We ran r2SCAN meta-GGA on Y3LuAl2O9 (P31m) (remark: doubtful: the cell and its end members may not have kept one structure) and found that its energy of mixing ΔE_mix (reference states: YLuO3 and YAlO3, both in space group P3m1) is -83.97 meV atom⁻¹.